Simulation summary

w-ZnO, no applied stress or strain
functional: r2SCAN meta-GGA
remark: the same calculation in r2SCAN+rVV10 missed its lab check
high-frequency relative permittivity ε∞ perpendicular to c: 4.34
ε∞,∥: 4.40

SiCl3N(C(CH3)(NCH(CH3)2))(CH(CH3)2)* on Ni/Si-terminated NiSi(111)
functional: detailed balance with unit sticking on rev-vdW-DF2
remark: this method missed its lab check on binding energies; a lower, chelated state may have been missed
desorption rate constant at 200 °C, log10(k/s⁻¹): 9.2
desorption rate constant at 300 °C, log10(k/s⁻¹): 11.1
desorption rate constant at 400 °C, log10(k/s⁻¹): 12.4

reaction cyclo[C(CH2CH3)CH2CHCHCHCH]* → PhEt* + H* on Ru(0001), PhEt: ethylbenzene
functional: r2SCAN+rVV10//rev-vdW-DF2
remark: the same calculation in rev-vdW-DF2 missed its lab check
ETS − EIS, with the adsorbed reactant as initial state: 0.51 eV

isolated neutral C–Ca atom pair, lowest state found, E(AB) − E(A) − E(B)
functional: scalar-relativistic LDA
remark: not checked against measurements
interatomic potential at 0.35 Å: 806.2 eV
interatomic potential at 0.4 Å: 580.2 eV
interatomic potential at 0.45 Å: 432.4 eV
interatomic potential at 0.5 Å: 330.6 eV
interatomic potential at 0.6 Å: 196.6 eV
interatomic potential at 0.7 Å: 113.3 eV